DFT results

We ran DFT (r2SCAN) on a near-interfacial O_i defect in the SiO2-on-4H-SiC(11-20) structure (distance to interface 1 = 0.0 Å, in a-SiO2, CN(Si) = 3 at q = +2, CN(Si) = 2 at q = -2) (remark: one site in one model; the defect moves or rebonds away from this site; the same calculation in HSE06 missed its lab check) and found that its (0/-2) charge transition level above the VBM of 4H-SiC is 2.17 eV.